Simulation summary

1. TiW$_{3}$N$_{4}$ (titanium tungsten nitride) in Imm2, #44, (100) surface, 5.7 Å thick layer: r2SCAN density of electronic states g(E) within roughly 0.2 eV on either side of the Fermi level 0.616 states/eV per atom
2. Ta5Si3N in P63/mcm: r2SCAN+SOC density of electronic states g(E) within roughly 0.4 eV on either side of the Fermi level 0.353 states/eV per atom
3. HfO2 in C2/m, (110) surface, 8.9 Å film: HSE06 mean nearest-neighbour distance 1.986 angstrom, geometric slab thickness excluding atomic radii 7.558 angstrom, shortest interatomic distance 1.932 angstrom
4. CaZnAl intermetallic in Imm2, #44: PBEsol lowest zone-center optical phonon frequency (negative if imaginary) 71.77 1/cm
5. Au2AgZn in P4/mmm, neutral Ag-on-Au antisite, 32-atom cell, from the pure elements: HSE06 (remark: doubtful: it includes the strain energy of another functional's geometry) E$_{f}$ 0.18 eV
6. NiSbO$_{2}$ in C222$_{1}$, #20: PET-OMat-S (machine-learned potential) mean atomic volume 14.1 Å^3/atom
7. Fe$_{2}$HfF$_{8}$ (iron hafnium fluoride) in I-42m, #121, (110) surface, 10.4 Å thick layer: HSE06 specific surface energy 0.75 J m-2
8. Mg$_{5}$Sn$_{2}$ intermetallic in C2/c, #15: r2SCAN density of electronic states g(E) within roughly 0.4 eV on either side of the Fermi level 0.354 states/eV per atom
9. Ge in P43212, Nb substituting for Ge (site 2 of 2), 1 in 24: PBEsol energy of substitution 1.40 eV
10. (11-20) Ge$_{2}$Si$_{7}$C surface in R3m, #160, 3.7 Å thick layer: PBEsol valence band maximum below the vacuum level 4.74 eV
11. Sc$_{3}$GaO (scandium gallium oxide), thin film exposing the (110) face, approximately 13 Å thick, indexed in the ordered unit cell, with Bi on the outermost Sc sites: PBEsol density of electronic states g(E) within roughly 0.2 eV on either side of the Fermi level 0.452 states/eV per atom
12. Sc2GeTe in R3m, (11-20) surface, 5.9 Å film: PBEsol mean nearest-neighbour distance 2.668 angstrom, geometric slab thickness excluding atomic radii 4.245 angstrom, shortest interatomic distance 2.574 angstrom
13. SrPtAs (strontium platinum arsenide) in P-6m2, #187: HSE06 density of electronic states g(E) within roughly 0.2 eV on either side of the Fermi level 0.385 states/eV per atom, ⟨v$_{F}$⟩ 7.496 10⁵ m/s
14. IrBiP (iridium bismuth phosphide) in P2$_{1}$/c, #14, (001) surface, 8.8 Å thick layer: PET-MAD-S 1.6 (machine-learned potential) specific surface energy 1.13 J m-2
15. VPtGa intermetallic in Cmcm, #63, neutral platinum on the gallium site, 24 atoms per supercell, pure elements as reference: PBEsol (remark: doubtful) E$_{f}$ -0.39 eV
16. CaRhSn$_{2}$ intermetallic, thin film exposing the (001) face, thickness ≈ 15 Å, Pb substituted for the outermost Sn: r2SCAN calculated VBM–CBM gap 0.00 eV
17. Hf2NbVN4 in P3m1, O substituting for N (next to 3 Nb and 3 V), 1 in 16: r2SCAN energy of substitution -1.31 eV
18. Ca2Pt7ZnP3 in I-4m2, neutral P vacancy (4-fold site), 26-atom cell: rev-vdW-DF2 density of electronic states g(E) within roughly 0.4 eV on either side of the Fermi level 0.348 states/eV per atom
19. zirconium diselenide (ZrSe$_{2}$) in P6$_{3}$/mmc, #194, neutral vacant zirconium site (site 2 of 2), 36-atom supercell: HSE06+D3(BJ) calculated gap between the highest occupied and lowest unoccupied levels 0.044 eV
20. tI32-BaGe$_{3}$: HSE06 E$_{form}$ -0.29 eV atom⁻¹
21. InCaO$_{2}$Cl in C2/m, #12: HISS calculated lowest direct band-gap energy E$_{dir}$ 5.449 eV
22. CaCuBi intermetallic in Pnma, #62, (010) surface, 11.5 Å thick layer: MS1 (remark: doubtful: it includes the strain energy of another functional's geometry) specific surface energy 0.73 J m-2
23. RhCu$_{5}$ intermetallic in Cmmm, #65, (100) surface, 5.5 Å thick layer: r2SCAN calculated VBM–CBM gap 0.00 eV
24. CoSb$_{2}$O$_{3}$Br$_{2}$, two-dimensional (2D) nanosheet: PBEsol+U (remark: not the ground state) valence band maximum below the vacuum level 5.85 eV